Calculated properties

Crystal; Space group; System; Functional; Remark; Result; expt.
trigonal SiC; P3m1; uniaxial [1-100] strain of -1%; HSE06 hybrid DFT; -; "onset of strong absorption (10 per μm) 5.710 eV; reflectance at 589 nm 18.38 %; refractive index at 589 nm 2.501; extinction coefficient at 589 nm 0.000; refractive index at 193 nm 3.601; extinction coefficient at 193 nm 0.519"; unstrained SiC (moissanite, P63mc): refractive index = 2.69 (single crystal)
Hf2MnCdC; P4/mmm; -; HSE12s; doubtful: a missing or small moment may come from starting with too little spin, or none; density of states within about 0.4 eV of the Fermi level 0.329 states/eV per atom; -
Sn3Ga; Pm-3m; -; DFT (PBEsol); -; density of states within about 0.2 eV of the Fermi level 0.536 states/eV per atom; -
tetragonal TaPtNi2 intermetallic; P4/mmm; -; r2SCAN meta-GGA; -; "density 15.37 g/cm³; mean distance to the nearest neighbour 2.632 Å; lattice constant a 3.857 Å; lattice constant c 3.582 Å; mean distance from the Pt site to its 12 nearest neighbours 2.664 Å"; -
trigonal Ga3In5Te4Se4; P3m1; 2 GPa; rev-vdW-DF2; -; calculated band gap 0.00 eV; -
wurtz-stannite ZnCu2SiS4; -; uniaxial [001] strain of +0.75%; DFT-LDA; -; calculated smallest direct gap 1.222 eV; unstrained ZnCu2SiS4 (wurtz-stannite, Pmn21): smallest direct gap = 3.32 eV (300 K)
Ni5AgCu4Sb2; Cm; -; MACE-MPA-0 (machine-learned potential); -; volume 13.4 Å³ per atom; -
Fe3Co; Immm; -; r2SCAN meta-GGA; -; net moment 2.47 μB per atom; Fe3Co (phase not stated): saturation moment per atom = 2.5 μB (approximate peak value of Fe-Co alloys near this composition)
cubic perovskite SrSiO3; -; (001) in-plane biaxial strain of -1.5%, no out-of-plane cell relaxation; rSCAN; doubtful; hole mass (harmonic mean over directions) 0.922 m_e; -
hexagonal Ni3CoInBi intermetallic; P-6m2; -; DFT (PBEsol); -; "density of states within about 0.2 eV of the Fermi level 0.806 states/eV per atom; shear modulus (Hill average) 30.48 GPa; Young's modulus (Hill average) 85.84 GPa; elastic constant C11 224.0 GPa; elastic constant C12 190.0 GPa; elastic constant C13 73.55 GPa"; -
rhombohedral Mo3AsP2; R32; ordering with R32 symmetry, 67% of pairs unlike; WC; -; density of states within about 0.4 eV of the Fermi level 0.434 states/eV per atom; -
tetragonal MnCu5Al intermetallic; P4/mmm; -; SevenNet-l3i5 (machine-learned potential); not the ground state; energy of formation 0.07 eV per atom; -
orthorhombic barium cobalt oxide BaCoO2; Cmme; (010) in-plane biaxial strain of +1.5%, no out-of-plane cell relaxation; PBEsol+DMFT; -; "largest lasting moment of a d shell in the paramagnet 2.870 μB; largest instantaneous moment of a d shell 2.897 μB"; -
trigonal gold gallium antimonide Au4Ga3Sb3; P3m1; -; revTPSS; -; calculated band gap 0.00 eV; -
cubic magnesium mercury sulfide Mg3HgS4; P-43m; -; SCAN; -; hole mass (harmonic mean over directions) 0.584 m_e; -
cubic AuPAs; P213; -; SOGGA; -; density of states within about 0.4 eV of the Fermi level 0.421 states/eV per atom; -